{"compound": "Hf0.5Zr0.5O2(001) thin-film capacitor (monoclinic P21/c phase, Pt(110) electrodes, short-circuited)", "system": "8 cation planes thick, ordered alloy, clamped to the polar phase's lattice, twofold axis a along the polar phase's long axis, fcc Pt strained to fit the film, abrupt single-domain model", "method": "LDA on r²SCAN+rVV10 geometries", "remark": "not checked against measurements; the electrode is strained by up to 5.7%; an electrode reconstructed; an electrode reconstructed in the reference capacitor", "total energy referenced to the corresponding polar-phase capacitor [meV per formula unit]": -26, "interface-and-field contribution to the energy relative to the polar capacitor [J/m²]": 0.14}